At the r2SCAN+rVV10 level, the etch step NF3(g) → F (on 1 In) + NF2 (on 1 As) (NF3 breaking its N-F bond) on clean In0.5Ga0.5As(110) surface (simulation box with 1.46 nm² in-plane area) (remark: the alloy is an ordered stand-in) shows a scissile F–N bond length in the transition structure of 1.62 angstrom and a lower bound on the wavenumber of the unstable (imaginary) mode at the TS of 281 cm^-1.